{"formula": "AgBaGa6", "sg": "P4/mmm", "xc": "r²SCAN", "electrical resistivity of a square nanowire 8 nm wide at room temperature (r2SCAN) [micro-ohm cm]": 38.5}